First-principles data

Crystal, Symmetry, Case, Functional, Remark, Result
monoclinic HfO2, -, "Lu-vacancy pair (Lu_Hf–V_O), lowest-energy configuration for each charge state", DFT-HSE06, not checked against measurements, "ΔE^f (q = -1, E_F = E_v, hydrostatic, ΔV/V_0 = -1.5%) 75 meV; ΔE^f (q = -1, E_F = E_v, hydrostatic, ΔV/V_0 = +1.5%) -74 meV; formation enthalpy change of the defect in charge state -1 with -2% equibiaxial strain in the (001) plane, Fermi energy at the valence-band edge 219 meV; formation enthalpy change of the defect in charge state -1 with +2% equibiaxial strain in the (001) plane, Fermi energy at the valence-band edge -228 meV; formation energy change ΔE_form at the VBM for defect charge -1 (uniaxial stress ∥ [100], -1% strain) 63 meV; formation energy change ΔE_form at the VBM for defect charge -1 (uniaxial stress ∥ [100], +1% strain) -68 meV"
α-quartz SiO2, P3_221, "C-N pair (C_Si–N_O), lowest-energy configuration for each charge state", DFT-HSE06, the supercell may bias an open shell's anisotropy; not checked against measurements, "ΔE^f (q = 0, hydrostatic, ΔV/V_0 = -1.5%) -96 meV; ΔE^f (q = 0, hydrostatic, ΔV/V_0 = +1.5%) 100 meV; change in defect formation energy at -2% biaxial strain in the (001) plane for charge state 0 -212 meV; change in defect formation energy at +2% biaxial strain in the (001) plane for charge state 0 234 meV; change in defect formation energy at -1% strain under uniaxial stress along [100] for charge state 0, most favorable orientation -74 meV; change in defect formation energy at +1% strain under uniaxial stress along [100] for charge state 0, most favorable orientation 23 meV"